Simulation summary

TaN(100) (cubic, clean, distorted), surface Ta atom (bonded to 3 N, and to N and F of the adsorbate; 0.3 Å above the adsorbate-free surface's top heavy atom) beside reacted NF3 (split into N (on Ta) and 3 × F (on Ta)), coverage = 0.65/nm2 by r2SCAN+rVV10 (remark: the thin slab distorts; the surface is metastable, as it has a lower form; other products may be lower) → shortest bond length Ta-N 2.04 Å, longest bond length Ta-N 2.80 Å, bond length Ta-N (to the adsorbate) 1.83 Å, bond length Ta-F (to the adsorbate) 1.88 Å
Si(100)-(2×1):H,OH with one of each on every dimer and all OH along the same edge of the row, Ta atom (bonded to 5 N, and to O of the surface) of intact adsorbed Ta(NMe2)5, coverage = 0.85/nm2 by r2SCAN+rVV10 → shortest bond length Ta-N 1.98 Å, longest bond length Ta-N 2.14 Å, bond length Ta-O (to the surface) 2.55 Å, height above the adsorbate-free surface's top heavy atom 2.6 Å
adsorbate-free Mo (110) facet, Ta atom (in C8H24N4Ta; bonded to 4 N, and to 2 Mo of the surface) of reacted Ta(NMe2)5 (split into C8H24N4Ta (on Mo) and C2H6N (on Mo)), coverage = 0.89/nm2 by r2SCAN+rVV10 (remark: other products may be lower) → shortest bond length Ta-N 2.05 Å, longest bond length Ta-N 2.35 Å, shortest bond length Ta-Mo (to the surface) 2.87 Å, longest bond length Ta-Mo (to the surface) 3.50 Å, height above the adsorbate-free surface's top heavy atom 2.6 Å
NH2- and NH-covered beta-phase Si3N4(0001) (6.0 and 6.0 per nm², respectively), Ta atom (in C6H20N4Ta; bonded to 4 N, and to N of the surface) of the adsorbed product of the step N-Ta(NMe2)4* + NH3 → N-Ta(NH2)(NMe2)3* + HNMe2 (earlier: Ta(NMe2)5 binds at N-H and loses NMe2 as HNMe2), coverage = 0.67/nm2 by r2SCAN+rVV10 (remark: the product may have lower forms) → shortest bond length Ta-N 2.02 Å, longest bond length Ta-N 2.06 Å, bond length Ta-N (to the surface) 2.00 Å, height above the adsorbate-free surface's top heavy atom 2.1 Å
gaseous (tert-butylimido)tris(diethylamido)tantalum (Ta(NtBu)(NEt2)3), Ta atom (bonded to 4 N), isolated molecule by r2SCAN+rVV10 → shortest bond length Ta-N 1.78 Å, longest bond length Ta-N 2.01 Å
bare, unpassivated (001) surface of the C54 polymorph of TiSi2, Ta atom (in C12H29N3Ta; bonded to 3 N, and to 2 Si and Ti of the surface) of reacted Ta(NtBu)(NEt2)3 (split into C12H29N3Ta (on Si and Ti) and C4H10N (on Si and Ti)), coverage = 0.64/nm2 by r2SCAN+rVV10 (remark: the thin slab distorts; the surface is metastable, as it has a lower form; other products may be lower) → shortest bond length Ta-N 1.80 Å, longest bond length Ta-N 2.19 Å, shortest bond length Ta-Si (to the surface) 2.68 Å, longest bond length Ta-Si (to the surface) 2.72 Å, bond length Ta-Ti (to the surface) 3.32 Å, height above the adsorbate-free surface's top heavy atom 2.3 Å